TaTi3S4Se4 [P3m1], on the lattice of TaMo3S4Se4 / PBEsol / electronic density of states near the Fermi level (within about 0.4 eV): 0.549 states/eV per atom
Ti2CO [P-3m1] / LDA / electronic density of states near the Fermi level (within about 0.4 eV): 0.469 states/eV per atom
TiHfTe4 [I-4m2] / HSE06 / electronic density of states near the Fermi level (within about 0.4 eV): 0.264 states/eV per atom
TaVZr2 [R-3m] / optB86b-vdW (remark: not the ground state) / electronic density of states near the Fermi level (within about 0.4 eV): 1.628 states/eV per atom / max. atomic spin moment m_s: 1.490 Bohr magnetons
GaAuHf [P-6m2] / HSE06 (remark: doubtful: it relaxed to a cell whose proportions differ from the given one's by over 8%) / electronic density of states near the Fermi level (within about 0.4 eV): 0.213 states/eV per atom
PtAl5 [I4/mcm] / SG4 / electronic density of states near the Fermi level (within about 0.4 eV): 0.256 states/eV per atom
Hf4SnPbAs6 [I-42m], on the lattice of Hf4PbGeAs6 / LDA / electronic density of states near the Fermi level (within about 0.4 eV): 0.366 states/eV per atom
Mn2MgO3 [Immm], in the unit cell of MgCu2O3 / PBEsol / electronic density of states near the Fermi level (within about 0.4 eV): 0.340 states/eV per atom / spin polarization near the Fermi level: -5.68 % / largest normal-mode wavenumber at the simulation cell's Brillouin-zone center: 598.4 cm-1 / max. atomic spin moment m_s: 3.841 Bohr magnetons